Simulation summary

Task: estimate the r²SCAN result for PdPt6CaSr2B2 (P-1, No. 2).
Answer: a-axis lattice constant 5.544 Å, unit-cell parameter b 5.544 Å and c lattice constant 8.367 Å

Task: estimate the DD-r2SCANH result for ruthenium replacing beryllium (Ru_Be) in alpha-BeO (with 12.5% ruthenium) (remark: doubtful).
Answer: calculated largest energy gap near the Fermi level 5.520 eV
In the lab, undoped BeO (P63mc) shows a band gap of 10.6 eV.

Q: What does r2SCAN+D4 give for a sheet of GaCl (C2/m) (2 layers)?
A: The electron affinity (EA) is 3.87 eV.

Task: estimate the r2SCAN+rVV10 result for a neutral Fe-on-Si antisite in Mn4Fe2GeSi (P-4m2) (32-atom cell).
Answer: density of states N(E) averaged over approximately E_F ± 0.4 eV 0.684 states/eV per atom, degree of spin polarisation around E_F -3.91 %, total spin magnetic moment of the cell 67.61 μ_B and largest on-site spin moment 3.349 μ_B

Task: estimate the HSE result for antimony replacing silicon (Sb_Si) in CuAg2SiS4 (I-4, No. 82) (site fraction 1/4).
Answer: ΔE_sub 1.22 eV

Q: What does PBEsol+DMFT give for a Cr5V4(110) slab (I4/mmm, No. 139) (film thickness 6.1 Å)?
A: The largest paramagnetic-state d-shell local moment at long times is 0.495 μ_B, the largest instantaneous d-electron local moment is 2.137 μ_B and the quasiparticle mass renormalization is 1.363.

Q: What does PBEsol+D3(BJ) give for GaAl2S3 (C2/m, No. 12) (remark: doubtful: it includes the strain energy of another functional's geometry)?
A: The formation energy is -0.82 eV atom⁻¹.

Task: estimate the GGA-PBEsol result for AlMo2C (R3m, No. 160).
Answer: density of states N(E) averaged over approximately E_F ± 0.4 eV 0.584 states/eV per atom

Task: estimate the rMS-RPBEl result for germanium replacing silicon (Ge_Si) in Ru2HfSi2 (I4/mmm, No. 139) (site fraction 1/10) (remark: doubtful: it includes the strain energy of another functional's geometry).
Answer: ΔE_sub 0.71 eV

Q: What does MS0 give for a RhCa2(111) slab (Fm-3m, No. 225) (film thickness 7.9 Å)?
A: The density of states N(E) averaged over approximately E_F ± 0.2 eV is 0.778 states/eV per atom.

Q: What does optB86b-vdW give for Al4Cu15Ag (P4/mmm, No. 123)?
A: The density of states N(E) averaged over approximately E_F ± 0.4 eV is 0.308 states/eV per atom.

Task: estimate the r²SCAN result for the (11-20) surface of Ta2VC2 (R-3m) (4.6 Å film).
Answer: work function 3.69 eV

Q: What does rVV10 give for cobalt replacing germanium (Co_Ge) in alpha-GeSe (site fraction 1/16) (remark: doubtful)?
A: The calculated largest energy gap near the Fermi level is 0.244 eV.
In experiments on undoped GeSe (orthorhombic, Pnma), the band gap is 1.16 eV.

Task: estimate the HSE06+D3(BJ) result for AsSb3P2 (Cm) (remark: doubtful: it includes the strain energy of another functional's geometry).
Answer: formation energy 0.13 eV atom⁻¹

Task: estimate the optB86b-vdW result for neutral antisite cobalt on the tantalum sublattice (Co_Ta) in CoTa2Ti2 (I4/mmm, No. 139) (simulation box of 25 atoms) (remark: doubtful: the average over energy may be far from the value at the Fermi level itself, and can even change the other way).
Answer: density of states N(E) averaged over approximately E_F ± 0.4 eV 1.071 states/eV per atom

Task: estimate the GAM result for GaInNSb (Pmn21, No. 31) (remark: doubtful: it includes the strain energy of another functional's geometry).
Answer: formation energy 0.28 eV atom⁻¹